1. monoclinic Zr4SiSb7 in Pm: r2SCAN electrons per atom (filled shells, Zr 4d) 3.2, band centre from the Fermi level (filled shells, Zr 4d) -2.36 eV, electrons per atom (filled shells, Si 3p) 2.8, band centre from the Fermi level (filled shells, Si 3p) -3.28 eV, electrons per atom (filled shells, Sb 5s) 1.6, band centre from the Fermi level (filled shells, Sb 5s) -9.62 eV
2. orthorhombic ScAlB4 in Pbam: r2SCAN electrons per atom (filled shells, Sc 3d) 1.8, band centre from the Fermi level (filled shells, Sc 3d) -3.54 eV, electrons per atom (filled shells, Al 3p) 1.6, band centre from the Fermi level (filled shells, Al 3p) -7.43 eV, electrons per atom (filled shells, B 2p) 2.7, band centre from the Fermi level (filled shells, B 2p) -5.16 eV
3. orthorhombic NiSbTe in Pmn2_1: r2SCAN electrons per atom (filled shells, Te 5s) 1.9, band centre from the Fermi level (filled shells, Te 5s) -12.04 eV, electrons per atom (filled shells, Te 5p) 4.2, band centre from the Fermi level (filled shells, Te 5p) -3.88 eV
4. monoclinic LaAu9Ga3 in C2/m: r2SCAN electrons per atom (filled shells, Ga 4s) 1.2, band centre from the Fermi level (filled shells, Ga 4s) -7.36 eV, electrons per atom (filled shells, Ga 4p) 2.5, band centre from the Fermi level (filled shells, Ga 4p) -4.36 eV
5. cubic ordered ScMg0.5Hg0.5 in Fm-3m: r2SCAN electrons per atom (filled shells, Sc 3d) 2.1, band centre from the Fermi level (filled shells, Sc 3d) -1.30 eV, electrons per atom (filled shells, Hg 5d) 9.8, band centre from the Fermi level (filled shells, Hg 5d) -7.59 eV
6. hexagonal Y2Ru3Ga in P6_3/mmc: r2SCAN electrons per atom (filled shells, Ga 4p) 2.2, band centre from the Fermi level (filled shells, Ga 4p) -3.05 eV
7. La6IrO12 in R-3: r2SCAN electrons per atom (filled shells, La 5d) 1.1, band centre from the valence band top (filled shells, La 5d) -2.14 eV, electrons per atom (filled shells, La 4f) 0.2, band centre from the valence band top (filled shells, La 4f) -1.22 eV, electrons per atom (filled shells, Ir 5d) 6.0, band centre from the valence band top (filled shells, Ir 5d) -4.57 eV
8. V3Ni2Ir3 in Immm: r2SCAN electrons per atom (filled shells, V 3d) 3.9, band centre from the Fermi level (filled shells, V 3d) -2.52 eV, electrons per atom (filled shells, Ni 3d) 8.8, band centre from the Fermi level (filled shells, Ni 3d) -2.34 eV, electrons per atom (filled shells, Ir 5d) 7.9, band centre from the Fermi level (filled shells, Ir 5d) -3.77 eV
9. tetragonal LaMg2Ge in P4/mmm: r2SCAN electrons per atom (filled shells, La 5d) 2.9, band centre from the Fermi level (filled shells, La 5d) -1.83 eV, electrons per atom (filled shells, La 4f) 0.1, band centre from the Fermi level (filled shells, La 4f) -1.13 eV, electrons per atom (filled shells, Ge 4s) 1.5, band centre from the Fermi level (filled shells, Ge 4s) -8.09 eV
10. trigonal AlCrAsO6 in P-31c: r2SCAN+U electrons per atom (filled shells, Al 3p) 0.6, band centre from the Fermi level (filled shells, Al 3p) -4.63 eV, electrons per atom (filled shells, Cr 3d) 4.0, band centre from the Fermi level (filled shells, Cr 3d) -2.82 eV, electrons per atom (filled shells, As 4s) 0.7, band centre from the Fermi level (filled shells, As 4s) -10.04 eV
11. triclinic Lu5Y11O24 in P1: r2SCAN electrons per atom (filled shells, Lu 5d) 1.2, band centre from the valence band top (filled shells, Lu 5d) -2.20 eV, electrons per atom (filled shells, Lu 4f) 14, band centre from the valence band top (filled shells, Lu 4f) -1.43 eV, electrons per atom (filled shells, Y 4d) 1.2, band centre from the valence band top (filled shells, Y 4d) -2.20 eV
12. tetragonal YbSn in P4/mmm: r2SCAN electrons per atom (filled shells, Yb 5d) 1.8, band centre from the Fermi level (filled shells, Yb 5d) -3.47 eV, electrons per atom (filled shells, Yb 4f) 13.8, band centre from the Fermi level (filled shells, Yb 4f) -0.50 eV, electrons per atom (filled shells, Sn 5s) 1.2, band centre from the Fermi level (filled shells, Sn 5s) -7.43 eV
13. hexagonal Tl3PO3S in P6_3: r2SCAN+rVV10 electrons per atom (filled shells, O 2p) 4.9, band centre from the valence band top (filled shells, O 2p) -3.39 eV, electrons per atom (filled shells, S 3p) 4.5, band centre from the valence band top (filled shells, S 3p) -1.80 eV
14. cubic Rb4PbNp3O12 in Im-3m: r2SCAN+U electrons per atom (filled shells, Rb 4p) 5.9, band centre from the valence band top (filled shells, Rb 4p) -9.26 eV, electrons per atom (filled shells, Pb 6s) 1.8, band centre from the valence band top (filled shells, Pb 6s) -5.48 eV, electrons per atom (filled shells, Pb 6p) 0.9, band centre from the valence band top (filled shells, Pb 6p) -3.64 eV
15. monoclinic TlHgSbS3 in P2_1/m: r2SCAN+rVV10 electrons per atom (filled shells, Tl 6s) 1.9, band centre from the valence band top (filled shells, Tl 6s) -4.45 eV, electrons per atom (filled shells, Tl 6p) 1.0, electrons per atom (filled shells, Hg 5d) 9.9, band centre from the valence band top (filled shells, Hg 5d) -6.57 eV, electrons per atom (filled shells, Sb 5s) 1.9
16. cubic ordered TlBr0.5Cl0.5 in Fm-3m: r2SCAN+rVV10 electrons per atom (filled shells, Tl 6s) 1.9, band centre from the valence band top (filled shells, Tl 6s) -3.79 eV, electrons per atom (filled shells, Tl 6p) 0.8, electrons per atom (filled shells, Br 4p) 5.3, band centre from the valence band top (filled shells, Br 4p) -1.85 eV, electrons per atom (filled shells, Cl 3p) 5.5
17. rhombohedral CsRb4CuSb2 in R-3m: r2SCAN+rVV10 electrons per atom (filled shells, Sb 5s) 1.7, band centre from the valence band top (filled shells, Sb 5s) -7.94 eV, electrons per atom (filled shells, Sb 5p) 4.7, band centre from the valence band top (filled shells, Sb 5p) -0.94 eV
18. triclinic Ca3Ga3N5 in P-1: r2SCAN electrons per atom (filled shells, Ga 4s) 0.8, band centre from the valence band top (filled shells, Ga 4s) -7.73 eV, electrons per atom (filled shells, Ga 4p) 1.1, band centre from the valence band top (filled shells, Ga 4p) -3.30 eV, electrons per atom (filled shells, N 2p) 4.5, band centre from the valence band top (filled shells, N 2p) -1.94 eV
19. tetragonal VRh4Zn2Ga in P4/mmm: r2SCAN electrons per atom (filled shells, Ga 4s) 1.2, band centre from the Fermi level (filled shells, Ga 4s) -7.85 eV, electrons per atom (filled shells, Ga 4p) 2.5, band centre from the Fermi level (filled shells, Ga 4p) -4.40 eV
20. stannite Cu2HgSnSe4: r2SCAN electrons per atom (filled shells, Cu 3d) 9.8, band centre from the Fermi level (filled shells, Cu 3d) -1.99 eV, electrons per atom (filled shells, Hg 5d) 10, band centre from the Fermi level (filled shells, Hg 5d) -7.29 eV, electrons per atom (filled shells, Sn 5s) 1.4, band centre from the Fermi level (filled shells, Sn 5s) -8.52 eV
21. orthorhombic Zr2Pt3Ga5 in Cmc2_1: r2SCAN electrons per atom (filled shells, Zr 4d) 3.0, band centre from the Fermi level (filled shells, Zr 4d) -2.46 eV, electrons per atom (filled shells, Pt 5d) 8.9, band centre from the Fermi level (filled shells, Pt 5d) -4.11 eV, electrons per atom (filled shells, Ga 4s) 1.1, band centre from the Fermi level (filled shells, Ga 4s) -7.05 eV
22. orthorhombic Zr3Zn in Pmma: r2SCAN electrons per atom (filled shells, Zr 4d) 3.3, band centre from the Fermi level (filled shells, Zr 4d) -1.39 eV, electrons per atom (filled shells, Zn 3d) 9.9, band centre from the Fermi level (filled shells, Zn 3d) -7.09 eV
23. orthorhombic Ba3Pt2Sb3 in Cmcm: r2SCAN+rVV10 electrons per atom (filled shells, Sb 5p) 4.1, band centre from the Fermi level (filled shells, Sb 5p) -2.59 eV
24. orthorhombic SrGa4Se7 in Pmn2_1: r2SCAN+rVV10 electrons per atom (filled shells, Ga 4s) 1.0, band centre from the valence band top (filled shells, Ga 4s) -6.99 eV, electrons per atom (filled shells, Ga 4p) 1.7, electrons per atom (filled shells, Se 4p) 4.6, band centre from the valence band top (filled shells, Se 4p) -2.15 eV